First-principles data

LiCuTe (F-43m) was studied in r2SCAN+rVV10, where its bulk modulus B equals 61 GPa. Within r2SCAN+rVV10, CdZnMn2Te4 (I-42m) is found to have a bulk modulus B of 45 GPa.